DFT (PBE) gives O-site N in monteponite (cadmium oxide) (substitution level 1/16) (remark: doubtful) a substitution energy of 4.53 eV. RPBE+D3 predicts that Cd substituting for Ag in LaAg2 (Imma) (1 in 16) (remark: doubtful: it includes the strain energy of another functional's geometry) has a substitution energy of -0.02 eV.